{"formula": "Ir", "sg": "Fm-3m", "case": "Ru migration by the vacancy mechanism, on Ir's site, paired with a vacancy of Ir", "xc": "optB86b-vdW on r2SCAN geometries", "remark": "not checked against measurements", "activation energy for migration in three dimensions [eV]": 2.73, "E_saddle,max (solute hops) − E_min (solute–vacancy pair) [eV]": 2.73, "vacancy–solute binding energy, positive for attraction [eV]": -0.03}
{"formula": "monoclinic HfO2", "sg": "P21/c", "case": "C migration by the interstitial mechanism, path: the lowest for long-range travel within one plane, charge -2", "xc": "PBEsol", "remark": "not checked against measurements", "migration barrier Em [eV]": 2.10}
{"formula": "the Sc adatom on Al-terminated L12 Al3Sc(110)", "case": "ideal cut, lowest-energy termination", "xc": "RPBE", "remark": "the same calculation in r2SCAN missed its lab check on pure metals' adatoms; its lowest form is Sc on Al's site plus Al adatom; uses lower magnetic states in which it wasn't relaxed", "hopping barrier along [001] [eV]": 0.87, "Ea of diffusion ∥ [001], formation energy included, stoichiometric crystal at 300 °C [eV]": 1.55, "saddle-point energy for hopping along [001], referenced to the unreconstructed defect [eV]": 0.87, "activation energy for migration across [001] [eV]": 0.94, "activation energy for diffusion perpendicular to [001] (formation + migration), stoichiometric crystal at 300 °C [eV]": 1.62, "height of the saddle point above the unreconstructed defect for motion across [001] [eV]": 0.94}
{"formula": "Zr adatom on Al-terminated D023 Al3Zr(112)", "case": "ideal cut, lowest-energy termination", "xc": "PBEsol", "remark": "the same calculation in r2SCAN missed its lab check on pure metals' adatoms; uses lower magnetic states in which it wasn't relaxed", "hopping barrier along [1̄10] [eV]": 0.83, "Ea of diffusion ∥ [1̄10], formation energy included, stoichiometric crystal at 300 °C [eV]": 2.63}